Computed values

## Ti$_{2}$Ag [I4/mmm]
PET-OMAD-S (machine-learned potential) results
V/N: 16.5 Å3/atom

## WRu2 [I41/amd]
MACE-MPA-0 (machine-learned potential) results
V/N: 14.7 Å3/atom

## NiAgCu2 [R3m]
r²SCAN results
V/N: 12.7 Å3/atom

## InGa3AlP4Sb [Pm]
GGA-PBEsol results
V/N: 22.8 Å3/atom